{"compound": "tetragonal AuPt2Sc", "space_group": "P4/mmm, tetragonal", "method": "DFT-PBEsol", "remark": "doubtful: two programs disagree under PBEsol", "refractive index n (λ = 193 nm)": 1.162}
{"compound": "orthorhombic BrCl3Fr3Rb", "space_group": "Amm2, orthorhombic", "method": "DFT-PBEsol", "refractive index n (λ = 193 nm)": 2.054, "extinction coefficient at 193 nm": 0.446, "n_avg (long-wavelength limit, mean over directions)": 1.618}
{"compound": "Au5Sn", "space_group": "R32", "system": "+4.5% shear strain between [0001] and [1-100]", "method": "DFT (r2SCAN)", "remark": "doubtful: two programs disagree under PBEsol", "refractive index n (λ = 193 nm)": 1.491}
{"compound": "tetragonal Mg2Y3", "space_group": "P4/mmm, tetragonal", "system": "P = 1.5 GPa", "method": "DFT (r2SCAN)", "remark": "doubtful", "refractive index n (λ = 193 nm)": 1.330}
{"compound": "cubic AlAu4Ga3Zr4", "space_group": "P-43m, cubic", "system": "+3% strain applied along the [001] axis", "method": "DFT-PBEsol", "remark": "doubtful: two programs disagree under PBEsol", "refractive index n (λ = 193 nm)": 1.558}
{"compound": "trigonal Hg5MgSeTe5", "space_group": "P3m1, trigonal", "system": "-2.25% strain applied along the [1-100] axis", "method": "MS1", "refractive index n (λ = 193 nm)": 1.498, "extinction coefficient at 193 nm": 2.156}
{"compound": "orthorhombic AgCu", "space_group": "Pmma, orthorhombic", "method": "DFT (r2SCAN)", "remark": "doubtful: two programs disagree under PBEsol", "refractive index n (λ = 193 nm)": 1.000}
{"compound": "hexagonal RuSiZr", "space_group": "P-62m, hexagonal", "system": "+3% strain applied along the [11-20] axis", "method": "DFT-PBEsol", "refractive index n (λ = 193 nm)": 2.001, "extinction coefficient at 193 nm": 1.977}
{"compound": "monoclinic MgO4SnZn", "space_group": "Cm, monoclinic", "method": "DFT (r2SCAN)", "remark": "doubtful: two programs disagree under PBEsol", "refractive index n (λ = 193 nm)": 2.004}
{"compound": "monoclinic Au2F4O2Ru", "space_group": "C2/m, monoclinic", "method": "DFT-PBEsol", "refractive index n (λ = 193 nm)": 1.506, "extinction coefficient at 193 nm": 0.777}
{"compound": "orthorhombic Br3Cl4Cs4Ge2I", "space_group": "Amm2, orthorhombic", "method": "rSCAN", "refractive index n (λ = 193 nm)": 1.673}
{"compound": "monoclinic Hg3S3TeZn", "space_group": "Pm, monoclinic", "method": "PBE0", "refractive index n (λ = 193 nm)": 1.889, "extinction coefficient at 193 nm": 1.137}
{"compound": "CsGeBr3", "space_group": "P4/mmm", "method": "hybrid DFT (HSE06)", "refractive index n (λ = 193 nm)": 1.525, "extinction coefficient at 193 nm": 0.532}
{"compound": "tetragonal AsGaPt5", "space_group": "P4/mmm, tetragonal", "method": "DFT (r2SCAN)", "remark": "doubtful: two programs disagree under PBEsol", "refractive index n (λ = 193 nm)": 2.023}
{"compound": "α-O2Te", "space_group": "P41212, tetragonal", "system": "(001) in-plane biaxial strain of +3%", "experiment": "unstrained O2Te (P41212): refractive index 2.26 (at 633 nm)", "method": "hybrid DFT (HSE06)", "remark": "doubtful: two programs disagree under PBEsol", "refractive index n (λ = 193 nm)": 1.865, "extinction coefficient at 193 nm": 1.240}
{"compound": "Cs2PtF5", "space_group": "P4/mmm", "method": "mTASK", "refractive index n (λ = 193 nm)": 1.682, "extinction coefficient at 193 nm": 0.080}
{"compound": "cubic AgAuSn", "space_group": "F-43m, cubic", "method": "DFT-PBEsol", "remark": "doubtful: two programs disagree under PBEsol", "refractive index n (λ = 193 nm)": 0.918}
{"compound": "cubic AlO6Pb2Ta", "space_group": "Fm-3m, cubic", "method": "DFT (r2SCAN)", "remark": "doubtful: two programs disagree under PBEsol", "refractive index n (λ = 193 nm)": 2.213}
{"compound": "monoclinic ordered Ba0.5Sr0.5O2", "space_group": "C2/m, monoclinic", "method": "DFT-PBEsol", "refractive index n (λ = 193 nm)": 2.281, "extinction coefficient at 193 nm": 0.534, "n_avg (long-wavelength limit, mean over directions)": 1.900}
{"compound": "tetragonal ordered W0.75Mo0.25O3", "space_group": "I4mm, tetragonal", "method": "DFT (r2SCAN)", "refractive index n (λ = 193 nm)": 1.389}
{"compound": "Sr3GeO", "space_group": "Pnma", "method": "hybrid DFT (HSE06)", "refractive index n (λ = 193 nm)": 1.221, "extinction coefficient at 193 nm": 1.304}
{"compound": "tetragonal Al4AsGaN4", "space_group": "I-4m2, tetragonal", "system": "uniaxial strain ∥ [001]: +3%, transverse dimensions constant", "method": "DFT-PBEsol", "refractive index n (λ = 193 nm)": 1.857, "extinction coefficient at 193 nm": 1.970}
{"compound": "monoclinic Al2SSe3Tl2", "space_group": "Pm, monoclinic", "method": "DFT (r2SCAN)", "remark": "doubtful", "refractive index n (λ = 193 nm)": 1.831}
{"compound": "InAlW2O8", "space_group": "P-3m1", "method": "DFT-PBEsol", "refractive index n (λ = 193 nm)": 2.047, "n_avg (long-wavelength limit, mean over directions)": 1.869, "birefringence Δn (ne − no)": -0.068}